Calculated properties

r²SCAN predicts that an O atom (bonded to 2 In, 1 Ga and 1 Zn; 2.99 Å from the defect) at an O vacancy holding two H (charge +2; as one H on metal and a hydroxyl; the missing O was bonded to 3 In and 1 Zn; nearest metals Zn at 1.7 Å, In at 2.2 Å, In at 2.3 Å, In at 2.5 Å and Zn at 3.0 Å) in a-InGaZnO4 (remark: such values missed their lab check; a learned potential made the glass) has a quadrupole coupling C_Q of ¹⁷O of 3.01 MHz and a field-gradient asymmetry η of 0.20.